First-principles data

reaction Ru(cymene)(chd)* → Ru(cyclo[CH2CHCHCHCHCH])(cymene)* + H* on Ru(0001) precovered with 5.7 CO per nm², 1.59 nm² cell, chd: 1,3-cyclohexadiene, cymene: p-cymene / harmonic transition-state theory on optB88-vdW//rev-vdW-DF2 (remark: the same calculation in rev-vdW-DF2 missed its lab check on clean surfaces' barriers; any barrier to entering the layer is left out; may be too fast, as any rise to the separated fragments isn't counted) / log10 of the reactive sticking coefficient at 300 °C, neglecting site blocking by the layer 0.0
reaction Ir(EtCp)(chd)* → Ir(cyclo[CH2CHCHCHCHCH])(EtCp)* + H* on Ir(211) precovered with 1.6 (EtCp) per nm², 1.82 nm² cell, chd: 1,3-cyclohexadiene / harmonic transition-state theory on rev-vdW-DF2 (remark: this method missed its lab check on clean surfaces' barriers; may be too fast, as any rise to the separated fragments isn't counted) / log10 of the reactive sticking coefficient at 300 °C, neglecting site blocking by the layer 0.0
RhCl(PF₃)₂(a) → RhCl(PF₃)(a) + PF₃(a) on chlorine-precovered rhodium (211) at 5.6 Cl nm⁻², 1.78 nm² cell / harmonic transition-state theory on rev-vdW-DF2 (remark: this method missed its lab check on clean surfaces' barriers; may be too fast, as any rise to the separated fragments isn't counted) / log10 of the reactive sticking coefficient at 300 °C, neglecting site blocking by the layer 0.0
CH₃CH(CH₃)OH* → CH₃CH(CH₃)O* + H* on Mo(110) precovered with 2.9 (CH₃)₃CN/nm², 1.75 nm² cell / harmonic transition-state theory on r2SCAN+rVV10//rev-vdW-DF2 (remark: the same calculation in rev-vdW-DF2 missed its lab check on clean surfaces' barriers; any barrier to entering the layer is left out; may be too fast, as any rise to the separated fragments isn't counted) / log10 of the reactive sticking coefficient at 300 °C, neglecting site blocking by the layer -0.3